Simulation summary

crystal; space group; functional; remark; highest zone-center phonon frequency [cm-1]
TaPt; P4/mmm; EAM (force field); "doubtful: it relaxed to a cell whose proportions differ from the given one's by over 8%; without LO-TO splitting"; 136